According to r2SCAN+rVV10, the ligand transfer F* + SiCl4 → Cl* + SiFCl3, which hands Cl to a top Ga atom (originally bonded to 3 F and 2 O; already with 1 Cl in place of as many F) on fluorinated β-Ga₂O₃ (010) surface with an F coverage of 11.6 nm⁻² (A = 1.37 nm² per surface cell) (remark: the surface is metastable, as it has a lower form) has an atomic charge of the reacting Ga atom at the transition state from Bader analysis of 1.93 e, an atomic charge of the reacting F atom at the transition state from Bader analysis of -0.75 e, an atomic charge of the reacting Si atom at the transition state from Bader analysis of 3.01 e and an atomic charge of the reacting Cl atom at the transition state from Bader analysis of -0.71 e.

According to r2SCAN+rVV10, the reaction Al(CH3)3(g) + H* → Al(CH3)2* + CH4(g) (exchange with a surface group; the molecule's C atom bonds to the surface group's H atom, and the rest of the molecule stays on the surface) at a surface Ga atom on H-terminated GaN(0001) (θ(H) = 3/4, in-plane cell area 1.05 nm²) (remark: other bonds change too) has a Bader partial charge of the reacting gallium atom at the transition state of 1.07 e, a Bader partial charge of the reacting hydrogen atom at the transition state of -0.28 e, a Bader partial charge of the reacting aluminum atom at the transition state of 2.33 e and a Bader partial charge of the reacting carbon atom at the transition state of -0.51 e.

At the r2SCAN+rVV10 level, the etch step *Ga + *OH + HI(g) → *Ga-I + H2O(g) (HI turning OH into H2O) on GaAs(110), with one OH on each top Ga and one H on each top As (A = 1.35 nm² per surface cell) (remark: the saddle covers only a later part of the step; the surface is metastable, as it has a lower form) shows an atomic charge of the reacting Ga atom at the transition state from Bader analysis of 1.07 e, an atomic charge of the reacting O atom at the transition state from Bader analysis of -1.28 e, an atomic charge of the reacting I atom at the transition state from Bader analysis of -0.64 e and an atomic charge of the reacting H atom at the transition state from Bader analysis of 0.60 e.